PBEsol on HSE06 geometries gives the complex formed by N at the O position and an interstitial H atom in sapphire (Al2O3) (charge +1, spin 1/2, about C1 symmetry, nucleus: Al with 5 O at 1.82 to 2.01 Å and 1 N at 2.18 Å, 2.18 Å from the atom with the most spin) a quadrupole coupling eQVzz/h of ²⁷Al of 4.26 MHz and a net spin on the atom (in its Voronoi cell) of 0.005 electrons.
r2SCAN on HSE06 geometries predicts that N on the Al site in w-AlN (charge -3, spin 1/2, about C1 symmetry, nucleus: Al with 4 N at 1.83 to 1.90 Å, 3.64 Å from the atom with the most spin) has a quadrupole coupling eQVzz/h of ²⁷Al of -3.81 MHz and a net spin on the atom (in its Voronoi cell) of 0.003 electrons.